DFT results

r2SCAN run on one N atom replacing one O atom in a-InGaZnO4, at an O site with original bond lengths of 1.84 and 1.88 Å (Ga–O) and 2.03 Å (Zn–O) (remark: a learned potential made the glass; not checked against measurements, and a related check on crystals missed; a single hole may be bound too weakly; one site in one model) finished: (0/+) level's depth below the conduction band minimum = 0.80 eV, (−/0) level's depth below the conduction band minimum = 0.62 eV, (0/+) level relative to the valence band maximum = 0.65 eV, (−/0) level relative to the valence band maximum = 0.83 eV